Simulation summary

| compound | symmetry | lab value | functional | result |
|---|---|---|---|---|
| Mn$_6$CuAsTe$_5$ | Amm2 | - | r2SCAN meta-GGA | density 6.27 g/cm³; cohesive energy 3.30 eV/atom |
| chalcopyrite zinc tin diarsenide | I$\bar{4}$2d | density = 5.53 g/cm³ (298 K, pycnometry) | r2SCAN meta-GGA | density 5.48 g/cm³; energy above competing phases -94 meV/atom; cohesive energy 2.88 eV/atom |
| OsFeO$_4$ | I4$_1$md | - | r2SCAN+U | density 8.06 g/cm³ |
| Mn9O8Cl2 | C2/m | - | r2SCAN+U | volume 12.7 Å³ per atom |